DFT results

According to DD-PBE0 on r2SCAN geometries, one Ga atom inserted into a silicon-rich a-SiN:H network containing 13% hydrogen (charge +3, Fermi level at mid-gap, mean over cells' lowest sites) (remark: not checked against measurements; the glass is a bond-switching model) has a solution energy (against a free Ga atom) of 2.27 eV.

According to PBEsol on rescaled r2SCAN geometries, B trapped at a vacancy of N in Ti2CN (space group I41/amd) (B next to 6 Ti, one C atom moved from its own site to a site of N, including the vacancy's formation, B taken from B2H6 with release of H2, removed N referred to the pure element) (remark: not checked against measurements) has a solution energy (without zero-point energy) of 3.05 eV and a solution energy (with zero-point energy from r2SCAN) of 2.74 eV.

At the PBEsol on rescaled r2SCAN geometries level, a He interstitial defect (He_i) in Pt (space group No. 225) (most stable site, He taken from He gas) (remark: not checked against measurements; run without spin, though r2SCAN would give the crystal moments) shows a solution energy (without zero-point energy) of 5.10 eV and a solution energy (with zero-point energy from r2SCAN) of 5.21 eV.

According to HSE06 on r2SCAN geometries, an excess Au atom in non-crystalline Si2N2O (charge 0, mean over cells' lowest sites) (remark: not checked against measurements; a learned potential made the glass; charge or spin leaves the guest in some cells) has a solution energy (against a free Au atom) of -0.20 eV.

According to RPBE on r2SCAN geometries, a Pt substitutional on Nb (Pt_Nb) in NbB2 (space group No. 191) (remark: not checked against measurements) has a solution energy (against bulk Pt and bulk Nb) of 3.63 eV.

At the RPBE on r2SCAN geometries level, a Zr substitutional on Ta (Zr_Ta) in Ta2C (space group No. 164) (remark: not checked against measurements) shows a solution energy (against bulk Zr and bulk Ta) of 0.21 eV.

According to HSE06 on r2SCAN geometries, an excess Co atom in non-crystalline SnO2 (charge +2, Fermi level at mid-gap, mean over cells' lowest sites) (remark: not checked against measurements; a learned potential made the glass) has a solution energy (against a free Co atom) of -7.66 eV.

According to RPBE on r2SCAN geometries, Au on N's site in VN (space group P-6m2) (remark: not checked against measurements) has a solution energy (against bulk Au and N2) of 10.65 eV.

At the DFT-r2SCAN level, Sn on Nb's site in Nb2N (space group P-31m) (rich limits set by the pure elements or spontaneous vacancies, ignoring other compounds) (remark: not checked against measurements) shows a solution energy (Nb-rich, Sn from bulk Sn) of 3.15 eV and a solution energy (N-rich, Sn from bulk Sn) of 1.57 eV.

At the DD-PBE0 on r2SCAN geometries level, an extra Co atom in low-density amorphous SiO2 (charge +1, Fermi level at mid-gap, mean over cells' lowest sites) (remark: not checked against measurements; the glass is a bond-switching model) shows a solution energy (against a free Co atom) of -1.80 eV.

At the DFT-r2SCAN level, a Ge substitutional on Si (Ge_Si) in RuSi (space group No. 221) (remark: not checked against measurements) shows a solution energy (against bulk Ge and bulk Si) of 1.00 eV.

According to rev-vdW-DF2 on r2SCAN+rVV10 geometries, one Ne atom in amorphous Al2SiO5 (at one cell's lowest site, centred 2.62 Å from the nearest atom of the undisturbed glass, closest contact Ne to O 2.66 Å) (remark: not checked against measurements; a learned potential made the glass) has a solution energy (from the free gas, negative if bound) of 0.01 eV.